Computed values

O/Zr(0001) after exposure to 3 L of O₂ at 350 K; PET-MAD (a learned potential); E_ads of the last O atoms -6.76 eV; mean adsorption energy of oxygen -6.94 eV
O adsorbed on monolayer Ni on Pt(111) under -2% strain; PET-MAD (a learned potential); adsorption energy E_ads of O at 1/4 monolayer -4.38 eV; oxygen adsorption energy for the coverage step from 1/4 to 1/2 ML -3.75 eV; differential O adsorption energy from 1/2 to 1 ML -2.41 eV; frequency of the oxygen vibration normal to the surface at 1/4 ML coverage 464 1/cm
Tl hopping along Si⁰-Si²⁺-O at a Si(001)/SiO2 interface, model A (entry 34: Si-Si 2.38 Å, Si-O-Si 142°); PET-MAD (a learned potential); hop reaction energy (EFS − EIS) -2.62 eV; energy barrier for the hop 0.205 eV
a (20-23) grain boundary in Ru with O in hole 1 and S for its roomy atom and its tight atom taken out; r2SCAN; E_seg per defect -2.23 eV; specific grain-boundary energy -0.305 J/m²; excess volume per unit area 1.03 Å; specific resistance 0.856 fΩ m²
P-doped a-Ti₀.₃₃(Si,Ge)0.67/Si₀.₅Ge₀.₅ contact (sample 3, dopant on Ge site 6 of the film, next to 3 Ti, 1 Ge and 2 Si); PET-MAD (a learned potential, unrelaxed); segregation energy with respect to a bulk site -0.458 eV
Sb for Ge in plane 4 (site 5, with 3 Ge and 1 Si as neighbours) at a contact of amorphous Ti0.50(Si,Ge)0.50 on Si0.5Ge0.5, wide sample 6; PET-MAD (a learned potential, unrelaxed); segregation energy with respect to a bulk site -0.0102 eV
Σ9(114) GB in copper containing a monovacancy at the large-volume site; PET-MAD (a learned potential); E_seg per defect 0.0501 eV; specific grain-boundary energy 1.42 J/m²; excess volume per unit area 0.706 Å
Si hopping along Si¹⁺-O-Si³⁺ at a Si(110)/SiO2 interface, model D (across 25: Si-O-Si 152°); PET-MAD (a learned potential); defect formation energy relative to the atom in c-Si 2.71 eV; hop reaction energy (EFS − EIS) 0.807 eV
oxygen on a monolayer of Re on Rh on Re(0001); the mean of r2SCAN and BEEF-vdW; adsorption energy E_ads of O at 1/4 monolayer -3.60 eV; oxygen adsorption energy for the coverage step from 1/4 to 1/2 ML -3.36 eV; differential O adsorption energy from 1/2 to 1 ML -3.07 eV; adsorbate-induced work function change at 1/4 ML -0.11 eV; frequency of the oxygen vibration normal to the surface at 1/4 ML coverage 519 1/cm; energy cost of switching the first and second atomic layers with O on the surface 0.28 eV per atom
sulfur atom replacing silicon at film site 1, with 2 titanium and 3 silicon neighbours, in wide sample 3 of an amorphous Ti₀.₅₀Si₀.₅₀ contact to silicon; r2SCAN; extra volume due to the impurity atom 6.62 Å3; residual energy after dopant removal 0.0013 eV; absolute residual volume change after dopant removal 0.0048 Å3
gallium dopant replacing silicon at site 1 of atomic plane 2 (coordinated by 4 Si) at the interface between silicon and amorphous Ti₀.₅₀Si₀.₅₀, sample 14; r2SCAN (VASP, relaxed); segregation energy with respect to a bulk site -0.841 eV; electron SBH shift 0.141 eV; extra volume due to the impurity atom -0.976 Å3
a Σ9(221) grain boundary in Mo; LDA (SIESTA, on a learned potential's structure, single-ζ); specific resistance 0.7461 fΩ m²
Sb for Si in plane 5 (site 1, with 4 Si as neighbours) at a contact of amorphous Ti0.50Si0.50 on Si, sample 14; r2SCAN (VASP, relaxed, spin orbit: False); segregation energy with respect to a bulk site -0.12 eV; electron SBH shift -0.693 eV; extra volume due to the impurity atom 9.07 Å3
Σ13(510) CSL boundary in Cu containing one roomy-site and one tight-site vacancy and decorated with S in interstitial void 1; PET-MAD (a learned potential, grain ang: 16, relaxed ang: 12); E_seg per defect -0.757 eV; excess volume per unit area 0.991 Å
Ir Σ11(113) GB with P substituted at its most open site; LDA (CP2K, on a learned potential's structure); specific resistance 1.236 fΩ m²
Tl hopping along Si³⁺-H(for O)-Si⁴⁺ at a Si(110)/SiO2 interface, model C (across 1: Si-O-Si 123°) with charge +1; PET-MAD (a learned potential); hop reaction energy (EFS − EIS) 0.625 eV; energy barrier for the hop 0.636 eV
the insertion of BCl into H3C-SiH3; CCSD(T) at the basis limit; insertion barrier relative to separated reactants 99.85 kJ/mol; reaction energy E_rxn -241.53 kJ/mol; singlet–triplet gap of the inserting species 247.59 kJ/mol
a (11-22) grain boundary in Ru with S in hole 1 and C in hole 2; PET-MAD (a learned potential); E_seg per defect -0.511 eV; specific grain-boundary energy -0.155 J/m²; excess volume per unit area 0.918 Å
oxygen on Rh(111); HSE06 (VASP, free layers: 2, layers: 4); adsorption energy E_ads of O at 1/4 monolayer -2.04 eV; oxygen adsorption energy for the coverage step from 1/4 to 1/2 ML -1.60 eV; adsorbate-induced work function change at 1/4 ML 1.08 eV
Σ3(112) iridium grain boundary modeled in a 2-fold supercell with an interstitial boron impurity at site 1; PET-MAD (a learned potential); E_seg per defect -1.51 eV; specific grain-boundary energy 0.179 J/m²; excess volume per unit area 0.302 Å
B-doped a-Ti₀.₅₀Si₀.₅₀/Si contact (sample 3, dopant on Si site 2 in the film, coordination 4 Ti + 4 Si); HSE06 + spin-orbit coupling; segregation energy with respect to a bulk site -0.489 eV; electron SBH shift 0.0307 eV
(20-23) grain boundary in ruthenium with carbon occupying interstitial position 1; r2SCAN; excess volume per unit area 0.363 Å; specific resistance 0.6762 fΩ m²
O₂ on a Re monolayer on Os(0001) under -0.8% strain with 3/4 ML of preadsorbed O; PET-MAD (a learned potential); O₂ dissociation barrier height 0.00 eV; ΔE for dissociative adsorption of O₂ -7.36 eV
O* on +3%-strained Pt_ML/Ir/Pt(111); PET-MAD (a learned potential); adsorption energy E_ads of O at 1/4 monolayer -2.25 eV; oxygen adsorption energy for the coverage step from 1/4 to 1/2 ML -1.71 eV; differential O adsorption energy from 1/2 to 1 ML -0.854 eV; frequency of the oxygen vibration normal to the surface at 1/4 ML coverage 413 1/cm